Calculated properties

Calculations on V5Mo (space group P4/mmm) with r2SCAN yield a minimum optical phonon frequency ω_min at the Γ point (imaginary modes negative) of -40.45 cm-1.
With HSE06, we obtain for AgMn2GaSe4 (space group I-42m, No. 121) (remark: not the ground state) a cell volume per atom of 25.6 Å³ per atom.